{"compound": "SiF₂I adsorbed on Si-terminated MnP-type RhSi(011) (axes b < a < c)", "method": "rev-vdW-DF2", "remark": "some starts fell apart, so it may be short-lived", "minimum adsorbate–surface Si–Rh distance [Å]": 2.31, "minimum adsorbate–surface I–Si distance [Å]": 2.69, "longest F-Si bond length in the adsorbate [Å]": 1.62, "Si–I bond length in the adsorbate [Å]": 2.71}
{"compound": "SiF adsorbed on Rh(211)", "method": "rev-vdW-DF2", "minimum adsorbate–surface Si–Rh distance [Å]": 2.38, "F–Si bond length in the adsorbate [Å]": 1.61}